Calculated properties

A surface Ru atom (bonded to 9 Ru, and to N of the adsorbate; 0.1 Å above the adsorbate-free surface's top heavy atom) beside intact adsorbed HNEt2 on adsorbate-free Ru (0001) facet (adsorbate coverage of 0.99 per nm²) was studied in PBEsol ΔSCF on r2SCAN+rVV10 geometries (remark: its lab check passed, but had no case like this), where its BE(Ru 3d5/2) relative to the Fermi edge with single-line experimental calibration equals 279.84 eV and its XPS chemical shift of Ru 3d5/2 from the substrate component equals -0.15 eV.